Calculated properties

1. Si: the Si(001) surface with 1 Ge, 1 O, 1 Si and 3 H added, structure 4da60a: r2SCAN energy difference ΔE with respect to the starting configuration -4.67 eV
2. SiC: 4H-SiC with 3 C added, in charge state +1, structure 598f6d: r2SCAN energy difference ΔE with respect to the starting configuration -1.71 eV
3. HfO2: polar orthorhombic HfO2 with 1 F, 1 Si and 1 H added, and 1 Hf removed, in charge state +2, structure 1f2b7e: r2SCAN energy difference ΔE with respect to the starting configuration -0.96 eV
4. SiO2: α-quartz with 1 N and 1 O added, structure 7f287e: r2SCAN energy difference ΔE with respect to the starting configuration -0.92 eV
5. GaN: GaN with 2 Ga and 1 Mg added, in charge state +2, structure 30cc0e: r2SCAN energy difference ΔE with respect to the starting configuration -0.81 eV
6. InP: the InP(110) surface with 1 Cl, 1 S and 2 H added, structure 92be85: PBEsol energy difference ΔE with respect to the starting configuration -0.47 eV
7. AlN: AlN with 1 C added, and 1 Al and 2 N removed, in charge state +1, structure 3e9123: PBEsol energy difference ΔE with respect to the starting configuration -2.48 eV
8. BN: monolayer hexagonal BN with 1 O added, and 2 B and 1 N removed, structure a2e018: PBEsol energy difference ΔE with respect to the starting configuration -1.74 eV